Simulation summary

1. RbNiCrF6 [P312]: r2SCAN+U average volume per atom 16.1 Å³ per atom
2. TlSi3BO8 [P-1]: r2SCAN principal component of the electric field gradient at the thallium site 7.39 ×10²¹ V/m², η of the EFG at Tl 0.32, principal component of the electric field gradient at the boron site -0.27 ×10²¹ V/m², η of the EFG at B 0.72, magnitude of the B quadrupole coupling constant 0.264 MHz, highest B NQR frequency 0.143 MHz
3. Ba3CuNb2O9 [C2/m]: r2SCAN electron DOS effective mass 4.7 m0, CB effective density of states at 300 K 2.6e+20 cm⁻³, gap to the next-higher conduction band in the same spin channel 1.45 eV, mh* 1.5 m0, hole DOS mass mdh 4.5 m0, effective density of states in the valence band at 300 K 2.4e+20 cm⁻³
4. Ba4InPu3O12 [Im-3m]: r2SCAN E_form -3.07 eV/atom